DFT results

post-reaction adduct of the vapor-phase protonolysis Nb(N(CH3)2)5 + CH3OH → Nb(N(CH3)2)4(CH3O) + HN(CH3)2, spin singlet | ωB97X-D3(BJ) | Nb–N distance (bond broken in the reaction) 2.48 angstrom | Mayer bond order of the reaction's scissile Nb–N bond 0.31 | H–O distance (bond broken in the reaction) 2.13 angstrom | Mayer bond order of the reaction's scissile H–O bond 0.00 | niobium–oxygen distance for the bond that the reaction forms 1.99 angstrom | Mayer bond order for the niobium–oxygen bond established in the course of the reaction 0.83